DFT results

formula & case & functional & theoretical band gap [eV] \\
\hline
BaAuNiSn2 & (100) film, about 9 Å thick (on the ordered crystal's own axes), with Si for the outermost Sn & HSE06 & 0.00 \\